MACE-MPA-0 (machine-learned potential) run on Na2SO4 (V), (0 0 1)-oriented surface, 12.5 Å thick finished: specific surface energy = 0.3 J m⁻²
GGA-PBEsol run on MgAu2TiGe2 in R3m, (11-20) surface, 8.6 Å film finished: specific surface energy = 1.4 J m⁻²
DFT-LDA run on trigonal SnGe2S3 in #156, (11-20)-oriented surface, 7.7 Å thick (remark: doubtful: it includes the strain energy of another functional's geometry) finished: specific surface energy = 0.4 J m⁻²
revPBE run on TiO2(B) in #12, (1 0 0)-oriented surface, 5.8 Å thick (remark: doubtful: it includes the strain energy of another functional's geometry) finished: specific surface energy = 0.2 J m⁻²; vs measured: TiO2 (rutile, P42/mnm): mean surface energy 2.2 J/m² (anhydrous surface)